Mn diffusion along the coincidence interface of Cu(111) with two sheets of graphene, matched at 12:13 surface cells, rotated by 16.1°, graphene strained by -1.5% and -1.5% by RPBE+D4 (remark: the same calculation in r2SCAN missed its lab check; an idealized interface) → migration barrier of the Mn_Cu–V_Cu complex in the [-101] direction 0.94 eV, migration barrier of the Mn_Cu–V_Cu complex in the [1-21] direction 0.94 eV
hexagonal La2O3(0001) hydroxylated to 10.0 OH groups/nm², surface O atom (bonded to 2 La, and to Ti of the adsorbate; 0.1 Å below the adsorbate-free surface's top heavy atom) beside the adsorbed product of the step O-Ti(NMe2)3* + H2O → O-Ti(NMe2)2(OH)* + HNMe2 (earlier: Ti(NMe2)4 binds at O-H and loses NMe2 as HNMe2), coverage 0.83 per nm² by HSE06 ΔSCF on r²SCAN+rVV10 geometries (remark: its lab check passed, but had no case like this; one of several forms of this termination; the surface is metastable, as it has a lower form; the substrate's O line converged slowly; the product may have lower forms; a little less sure, as it converged slowly) → O 1s CLS relative to the substrate component 1.06 eV
Si0.5Ge0.5(100)-(2×1):Cl (one Cl per dimer atom), etch step (*Si)SiCl3 → *SiCl + SiCl2(g) (SiCl2 leaving; once the site has reacted with 2 Cl2), at the Si that starts bonded to Cl at 2.05, Cl at 2.05, Cl at 2.06 and Si at 2.46 Å, whose 2.06 Å bond breaks, whose 2.46 Å bond breaks, 1.22 nm² cell by r²SCAN+rVV10 (remark: includes the strain of a crowded layer; may include the relief of strain in an etched pit; one random arrangement of the alloy) → outward surface dipole change per cell from before to after the step, with any gas-phase product removed -0.02 e Å
alpha-quartz silicon dioxide, complex of a Ge-for-Si substitution and a Mg-for-Si substitution (Ge_Si–Mg_Si), charge -1, spin 1/2, about C1 symmetry, nucleus: Ge with 4 O at 1.73 to 1.74 Å, part of the defect, 1.74 Å from the atom with the most spin by r²SCAN on HSE06 geometries (remark: HSE06, which gave the structure, may spread the hole too far) → ⁷³Ge quadrupolar coupling constant 22.2 MHz, site spin magnetisation (Voronoi-cell integration) -0.005 electrons
bare (10-10)-oriented wurtzite ZnO surface, etch step CF3I(g) → CF3 (on 1 O) + I (on 2 Zn) (CF3I breaking its C-I bond), 1.34 nm² cell by r²SCAN+rVV10 → iodine–carbon separation in the transition state for the bond that breaks 2.81 Å, ν_imag(TS) (lower bound) 206 1/cm
polar o-phase (Pca21) ZrO2 (011) film with 6 layers of metal ions and vacuum on both sides, polar axis c, with 3 H2O taken up on each face and 1 × (H⁺ taken off on the positive face and H⁺ added on the negative face) per 38 Å² cell by HSE06 on r²SCAN+rVV10 geometries (remark: not checked against measurements) → surface formation energy (mean of both faces, relative to the crystal and free H2O at 0 K) -0.07 J/m², excess energy over the bulk monoclinic (P21/c) polymorph and free H2O molecules at 0 K 33.4 meV per cation
bare W(110), reaction HfCl4 → HfCl3* + Cl* (dissociative adsorption), 1.13 nm² cell by rev-vdW-DF2//r²SCAN+rVV10 (remark: r2SCAN+rVV10 missed its lab check on barriers; a lower path may exist) → ΔE‡ (largest minimum-to-saddle-point energy rise) 0.13 eV, E_rev‡, largest minimum-to-saddle rise 0.01 eV
hexagonal carborundum (SiC) (P63mc), Sc_Si at the Si core of the basal-plane 30° Shockley partial dislocation, 4H polytype, Burgers vector 1/3⟨1-100⟩, line along ⟨11-20⟩, glide plane (0001), core structure: glide set, with its core atoms paired along the line, one defect per 12.3 Å of line by r2SCAN (remark: not checked against measurements) → (+1/-1) transition level above the bulk valence band maximum for the defect at the dislocation core 1.00 eV, charge transition level ε(0/-1) in the bulk, relative to the VBM 0.23 eV